formula  symmetry  method  zero-point renormalization of the band gap at fixed lattice parameters (r2SCAN phonons) [meV]  ΔE$_g$(300 K) at fixed lattice parameters with r2SCAN phonons [meV]
YSbO4  P2/c  r2SCAN's harmonic phonons  -543  -695
Ag2ZnSnS4  I-4  r2SCAN's harmonic phonons  -65  -66